V₆Mn₄CoPd in I4/mmm was studied in DFT (LDA) (remark: doubtful: it includes the strain energy of another functional's geometry), where its V₃Mn₂Co–V₃Mn₂Pd mixing energy (P4/mmm endmembers as reference) equals 43.65 meV/atom.